| Crystal | Space group | System | Method | Result |
|---|---|---|---|---|
| Co2NiCu | R3m | +2.4% (10-10) biaxial strain | GGA-PBEsol | mean atomic volume 10.9 Å³/atom |
| WMo2 | C2/m | shear strain of +1.8% between the [010] and [001] directions | r²SCAN | near-Fermi-level density of states (DOS, window half-width ≈ 0.2 eV) 0.490 states/eV per atom; strain energy 2.460 meV atom⁻¹; shear stress 2.770 GPa |